Formula & Space group & Case & Method & Remark & Magnetic moment [μB per atom] & measured \\
\hline
Y2PdMn3Ga4 & P-4m2 & - & optB88-vdW+SOC & - & 1.0 & - \\
Rb$_{2}$VF$_{4}$ & No. 139 & spins parallel & DFT-LDA & - & 0.4 & - \\
V$_{2}$SnO$_{6}$ & No. 162 & spins alternating (11-20) planes & DFT (PBEsol) & - & 0.0 & - \\
Fe5Co6Ga & Immm & - & DFT (PBEsol) & - & 1.9 & - \\
Ba$_{3}$Cr$_{2}$O$_{8}$ & No. 166 & +2.25% biaxial strain in the (10-10) plane & r2SCAN meta-GGA & - & 0.2 & - \\
FePd$_{2}$Co$_{2}$Pt$_{4}$ & No. 8 & on the lattice of FeCu2Co2Pt4 & DFT (PBEsol) & - & 0.9 & - \\
SnTa$_{2}$TiO$_{8}$ & No. 10 & at 7.5 GPa & HSE06 hybrid DFT & - & 0.2 & - \\
Mn$_{2}$PdNiSb$_{2}$ & No. 160 & +2% biaxial strain in the (0001) plane, other dimensions held & DFT (PBEsol) & - & 1.3 & - \\
Co$_{2}$NiAl$_{3}$ & No. 156 & - & DFT (PBEsol) & - & 0.5 & - \\
CuSiF6 & P-1 & on the lattice of CuGeF6 & DFT (PBEsol) & - & 0.1 & - \\
Hf4CrC2N3 & I4mm & on the lattice of Ti4CrC2N3 & r2SCAN meta-GGA & - & 0.2 & - \\
isoferroplatinum (FePt$_{3}$) & - & at 7.5 GPa & MVS & not the ground state & 1.3 & FePt3 (disordered, Fm-3m) at ambient pressure: saturation moment per atom = 1 μB (disordered by plastic deformation, 24.9 at.% Fe) \\